{"compound": "PdNi5Hf3Mg3", "space_group": "Cmm2, #35", "method": "SevenNet-l3i5 (machine-learned potential)", "G_VRH [GPa]": 38.13, "VRH-averaged elastic modulus E [GPa]": 100.9, "maximum zone-centre phonon frequency ω_max of the modelled cell [cm-1]": 246.1, "energy of mixing ΔE_mix (reference states: MgHfPd2 and MgHfNi2, both in space group P4/mmm) [meV/atom]": 0.946, "isotropic Poisson ratio (VRH)": 0.324, "vL (polycrystal) [km/s]": 4.104}
{"compound": "Mo10TiTa", "space_group": "C2/m, #12", "method": "MACE-MPA-0 (machine-learned potential)", "G_VRH [GPa]": 107.0, "VRH-averaged elastic modulus E [GPa]": 286.1, "maximum zone-centre phonon frequency ω_max of the modelled cell [cm-1]": 267.0, "energy of mixing ΔE_mix (reference states: TiMo5 and TaMo5, both in space group Cmmm) [meV/atom]": -2.113, "isotropic Poisson ratio (VRH)": 0.337, "vL (polycrystal) [km/s]": 6.487}